| compound | space group | system | theory | result |
|---|---|---|---|---|
| Ti4CuN2 | R-3m | - | r2SCAN meta-GGA | mean atomic volume 12.4 A^3/atom |
| ScRh4Si2(2 1 1) surface | Pnma | - | r2SCAN meta-GGA | work function 4.14 eV |
| Ga4Sb3As | I-42m | interstitial Zn | the study of a defect (r2SCAN+rVV10, against HSE06's band edges) | formation energy of the defect with the Fermi level at mid-gap, under growth conditions that favour it 2.05 eV; midgap interstitial formation energy E_form relative to the elemental phase 2.05 eV |
| Mo5C2 | C2/c | isolated Cu solute atom | r2SCAN meta-GGA | solution enthalpy ΔH_sol of copper 1.20 eV; enthalpy of solution of Cu at saturation 1.20 eV; change in crystal volume on incorporating a single copper impurity -2.2 Å3; heat of solution at saturation minus that from the element 0.00 eV |